First-principles data

Formula & System & Theory & Remark & Quadrupole coupling C_Q of ¹⁷O [MHz] & Field-gradient asymmetry η \\
\hline
low-density amorphous InGaZnO$_4$ (5.24 g/cm³) & O atom (bonded to 1 In, 1 Ga and 1 Zn; to 1 In, 1 Ga and 2 Zn without the defect; 1.85 Å from the defect) at an O vacancy (charge +2; the missing O was bonded to 1 In and 3 Zn; nearest metals In at 2.2 Å, Zn at 2.3 Å, Zn at 2.4 Å, Zn at 2.5 Å and Ga at 3.6 Å) & DFT-r2SCAN & such values missed their lab check; a learned potential made the glass; includes a lasting rearrangement of the glass & 5.77 & 0.41 \\